DFT results

BaZrO3 perovskite (1 In replacing Zr, 1 H interstitial, 8-f.u. cell), lowest arrangement found, stress-free, space group Pm / r²SCAN+rVV10 (remark: not checked against measurements) / largest displacement of O from its ideal site 0.38 Å / mean bond length of H 0.973 Å / shortest bond of H 0.973 Å / effective coordination number of H 1